Simulation summary

Mg2HfRh4In (space group P4/mmm) was studied in PBEsol, where its volume equals 15.5 Å³/atom. Within PET-MAD-S 1.6 (machine-learned potential), tetragonal Al1 Nb2 (space group I4/mcm) is found to have a volume of 17.4 Å³/atom.